HSE run on indium aluminum nitride (InAl3N4) (space group Amm2, orthorhombic), neutral point defect V_Al (site 2 of 2), 32-atom cell, from the pure elements (remark: doubtful: it includes the strain energy of another functional's geometry) finished: energy of formation = 9.0 eV
r²SCAN+D3(BJ) run on ZrSHCl (space group R3m), neutral Cl vacancy, 28-atom cell, from the pure elements finished: energy of formation = 3.9 eV
SevenNet-l3i5 (machine-learned potential) run on LiPtSn intermetallic (space group F-43m, cubic) finished: average volume per atom = 20 A^3/atom
DFT-LDA run on Ti4CP2N (space group P-3m1, trigonal) (remark: doubtful: it includes the strain energy of another functional's geometry) finished: formation energy = -1.5 eV per atom
HSE run on AlBN2 (space group P-4m2, tetragonal) finished: calculated smallest valence-to-conduction band gap at the same k-point = 4.465 eV
MACE-MPA-0 (machine-learned potential) run on NbFe3Ga2 intermetallic (space group P-3m1, trigonal) (remark: without LO-TO splitting) finished: maximum zone-center phonon frequency (no LO-TO splitting) = 253 cm-1
DFT-LDA run on zinc(II) bromide(110) (space group I-42d, tetragonal), 10.2 Å film finished: calculated smallest valence-to-conduction band gap at the same k-point = 2.915 eV
GGA-PBEsol run on niobium cobalt germanide (NbCoGe) (space group P63mc, hexagonal), (11-20) facet, 4.0 Å film finished: electronic DOS in a window of about ±0.2 eV centered on the Fermi energy = 0.710 states/eV per atom
r²SCAN run on YHfNi intermetallic (space group P4/nmm, tetragonal), neutral point defect V_Y, 24-atom cell, from the pure elements finished: energy of formation = 3.1 eV
rVV10 run on gallium aluminum selenide (Ga3AlSe4) (space group P3m1, trigonal), point defect I_Se (site 5 of 8), 1 in 24 (remark: doubtful) finished: substitution energy E_sub = 1.1 eV
DFT-LDA run on TiAgIn (space group C2/m) finished: calculated energy band gap = 0.0 eV
EV93 run on MgZr2Rh (space group P4mm), neutral Mg vacancy, 32-atom cell finished: electronic DOS in a window of about ±0.4 eV centered on the Fermi energy = 0.660 states/eV per atom